First-principles data

Crystal; Space group; Method; Result
MgCuIn2; Cmcm, orthorhombic; DFT (r2SCAN); "stiffness coefficient c44 32.5 GPa; stiffness coefficient c55 44.8 GPa; stiffness coefficient c66 13.9 GPa"
Ag3VSe2S2; Cmm2, orthorhombic; r2SCAN+rVV10; "stiffness coefficient c11 34.0 GPa; stiffness coefficient c12 26.3 GPa; stiffness coefficient c13 12.4 GPa; stiffness coefficient c22 41.2 GPa; stiffness coefficient c23 15.1 GPa; stiffness coefficient c33 48.6 GPa"
LiAs (lithium monoarsenide); P2_1/c, monoclinic; DFT (r2SCAN); stiffness coefficient c46 3.9 GPa
orthorhombic SmTiO3; -; r2SCAN+U; "stiffness coefficient c11 267 GPa; stiffness coefficient c12 157 GPa; stiffness coefficient c13 160 GPa; stiffness coefficient c22 275 GPa; stiffness coefficient c23 119 GPa; stiffness coefficient c33 280 GPa"
Na3As (sodium arsenide); Fm-3m, cubic; DFT (r2SCAN); "stiffness coefficient c11 34.3 GPa; stiffness coefficient c12 24.1 GPa; stiffness coefficient c44 31.1 GPa"
RhV2Se4; C2/m, monoclinic; DFT (r2SCAN); stiffness coefficient c46 4.9 GPa
SrCaRhGa; R3m; r2SCAN+rVV10; "stiffness coefficient c11 70.3 GPa; stiffness coefficient c12 46.2 GPa; stiffness coefficient c13 15.6 GPa; stiffness coefficient c33 31.2 GPa; stiffness coefficient c44 6.7 GPa; stiffness coefficient c14 2.5 GPa"
PbCo3(P2O7)2; P21/c; r2SCAN+U; "stiffness coefficient c11 154 GPa; stiffness coefficient c12 65.4 GPa; stiffness coefficient c13 76.0 GPa; stiffness coefficient c22 133 GPa; stiffness coefficient c23 70.4 GPa; stiffness coefficient c33 203 GPa"
WOI2Br2; C2/m, monoclinic; r2SCAN+rVV10; "stiffness coefficient c44 7.2 GPa; stiffness coefficient c55 8.8 GPa; stiffness coefficient c66 9.0 GPa; stiffness coefficient c15 -0.1 GPa; stiffness coefficient c25 0.8 GPa; stiffness coefficient c35 -1.5 GPa"
Gd3CCl3; I4_132, cubic; DFT (r2SCAN); "stiffness coefficient c11 126 GPa; stiffness coefficient c12 16.1 GPa; stiffness coefficient c44 25.3 GPa"
SrYSe2F; P4/nmm, tetragonal; DFT (r2SCAN); "stiffness coefficient c11 111 GPa; stiffness coefficient c12 34.1 GPa; stiffness coefficient c13 37.4 GPa; stiffness coefficient c33 86.2 GPa; stiffness coefficient c44 9.9 GPa; stiffness coefficient c66 41.6 GPa"
Hf2ON2; P1, triclinic; DFT (r2SCAN); "stiffness coefficient c44 110 GPa; stiffness coefficient c55 106 GPa; stiffness coefficient c66 106 GPa; stiffness coefficient c14 -0.8 GPa; stiffness coefficient c15 0.3 GPa; stiffness coefficient c16 0.2 GPa"
Cs4RbBr5; Immm; r2SCAN+rVV10; "stiffness coefficient c11 21.8 GPa; stiffness coefficient c12 3.1 GPa; stiffness coefficient c13 17.2 GPa; stiffness coefficient c22 35.5 GPa; stiffness coefficient c23 3.1 GPa; stiffness coefficient c33 22.4 GPa"
Mg2Zn2Ga3; C2/m, monoclinic; DFT (r2SCAN); "stiffness coefficient c44 14.2 GPa; stiffness coefficient c55 23.7 GPa; stiffness coefficient c66 18.9 GPa; stiffness coefficient c15 -9.6 GPa; stiffness coefficient c25 18.4 GPa; stiffness coefficient c35 -5.6 GPa"
Ti2Ru3Ge; Cmmm, orthorhombic; DFT (r2SCAN); "stiffness coefficient c44 118 GPa; stiffness coefficient c55 113 GPa; stiffness coefficient c66 154 GPa"
FeAl2SnO6; P1, triclinic; r2SCAN+U; "stiffness coefficient c11 394 GPa; stiffness coefficient c12 168 GPa; stiffness coefficient c13 110 GPa; stiffness coefficient c22 378 GPa; stiffness coefficient c23 101 GPa; stiffness coefficient c33 313 GPa"
Ba2InGa4Sn3; P-4m2, tetragonal; DFT (r2SCAN); "stiffness coefficient c11 57.6 GPa; stiffness coefficient c12 57.1 GPa; stiffness coefficient c13 25.4 GPa; stiffness coefficient c33 80.9 GPa; stiffness coefficient c44 29.3 GPa; stiffness coefficient c66 20.5 GPa"
BiCuPdS3; P2_12_12_1, orthorhombic; DFT (r2SCAN); "stiffness coefficient c11 63.6 GPa; stiffness coefficient c12 45.7 GPa; stiffness coefficient c13 54.0 GPa; stiffness coefficient c22 93.4 GPa; stiffness coefficient c23 52.9 GPa; stiffness coefficient c33 102 GPa"
KH2PO3S; Cm; DFT (r2SCAN); "stiffness coefficient c44 11.2 GPa; stiffness coefficient c55 15.8 GPa; stiffness coefficient c66 23.9 GPa; stiffness coefficient c15 1.4 GPa; stiffness coefficient c25 -3.3 GPa; stiffness coefficient c35 3.2 GPa"
CaFe4O6; Cmcm; r2SCAN+U; "stiffness coefficient c44 49.0 GPa; stiffness coefficient c55 74.5 GPa; stiffness coefficient c66 88.0 GPa"
Mg3Al2N4; C2/c; DFT (r2SCAN); "stiffness coefficient c44 127 GPa; stiffness coefficient c55 121 GPa; stiffness coefficient c66 137 GPa; stiffness coefficient c15 10.9 GPa; stiffness coefficient c25 -35.1 GPa; stiffness coefficient c35 6.9 GPa"
CuSe3O9; Cc, monoclinic; DFT (r2SCAN); stiffness coefficient c46 -0.8 GPa
V4WRu3; Pmmm, orthorhombic; DFT (r2SCAN); "stiffness coefficient c44 115 GPa; stiffness coefficient c55 108 GPa; stiffness coefficient c66 104 GPa"
Ho3Rh3Ga8; Immm, orthorhombic; DFT (r2SCAN); "stiffness coefficient c44 51.7 GPa; stiffness coefficient c55 76.3 GPa; stiffness coefficient c66 55.7 GPa"
orthorhombic BaCu2S2; -; DFT (r2SCAN); "stiffness coefficient c44 37.0 GPa; stiffness coefficient c55 29.4 GPa; stiffness coefficient c66 45.9 GPa"
Sr5Al; P4/mmm; DFT (r2SCAN); "stiffness coefficient c11 36.3 GPa; stiffness coefficient c12 0.5 GPa; stiffness coefficient c13 8.8 GPa; stiffness coefficient c33 33.3 GPa; stiffness coefficient c44 13.1 GPa; stiffness coefficient c66 7.4 GPa"
Tm2Te5O13; P-1, triclinic; r2SCAN+rVV10; "stiffness coefficient c24 4.5 GPa; stiffness coefficient c25 -0.8 GPa; stiffness coefficient c26 -10.4 GPa; stiffness coefficient c34 -6.0 GPa; stiffness coefficient c35 7.9 GPa; stiffness coefficient c36 4.9 GPa"
Ba2Cu2FeF12; P-1; r2SCAN+U; "stiffness coefficient c24 0.3 GPa; stiffness coefficient c25 1.3 GPa; stiffness coefficient c26 -2.5 GPa; stiffness coefficient c34 -3.2 GPa; stiffness coefficient c35 -2.8 GPa; stiffness coefficient c36 -3.4 GPa"
Sr2LaGa11O20; Cm; DFT (r2SCAN); "stiffness coefficient c44 69.3 GPa; stiffness coefficient c55 62.5 GPa; stiffness coefficient c66 31.7 GPa; stiffness coefficient c15 3.9 GPa; stiffness coefficient c25 10.1 GPa; stiffness coefficient c35 -1.0 GPa"
Ti2VSe4; C2/m, monoclinic; DFT (r2SCAN); stiffness coefficient c46 7.4 GPa
Ca2Ga2Si; C2/m; DFT (r2SCAN); stiffness coefficient c46 -6.1 GPa
KCu2VS4; Ama2, orthorhombic; DFT (r2SCAN); "stiffness coefficient c44 9.9 GPa; stiffness coefficient c55 8.4 GPa; stiffness coefficient c66 7.4 GPa"